First-principles data

α-cobalt (space group P6₃/mmc), hafnium substitutional, on 1 of 36 sublattice sites; r2SCAN+rVV10 (remark: doubtful); net spin moment of the cell 59.6 μB
As₄Ga₂Sr₃ (space group C2/c), neutral missing gallium atom, 36-atom supercell; r2SCAN+D3(BJ); net spin moment of the cell 1 μB; largest spin moment on one atom 0.307 μB
BiGdO₃ (space group Cm), nitrogen-for-oxygen substitution (site 4 of 4), x_N = 8.33%; GAM; net spin moment of the cell 29 μB; largest spin moment on one atom 6.752 μB
Cs₂O₁₃V₅ (space group I4mm), chlorine-for-oxygen substitution (site 4 of 4), on 1 of 26 sublattice sites; PBEsol (remark: doubtful: the moment doesn't fit the electron count, so bands are partly filled on this k-mesh); net spin moment of the cell 2.553 μB; largest spin moment on one atom 0.620 μB
BiCl₆Li₂Tl (space group R3̄), neutral thallium interstitial, 30-atom supercell; r2SCAN+rVV10; net spin moment of the cell 1 μB; largest spin moment on one atom 0.378 μB
B₂NiO₆Si (space group R3̄), bismuth-for-nickel substitution, on 1 of 7 sublattice sites; PBEsol; net spin moment of the cell 11 μB; largest spin moment on one atom 1.538 μB
strontium tungstate (SrWO₄) (space group C2/c), tantalum-for-strontium substitution, on 1 of 4 sublattice sites; vdW-DF-cx; net spin moment of the cell 0.997 μB; largest spin moment on one atom 0.257 μB
Al₂BInN₄ (space group P4̄2m), neutral missing nitrogen atom, 32-atom supercell; PBEsol+D3; net spin moment of the cell 0.943 μB; largest spin moment on one atom 0.189 μB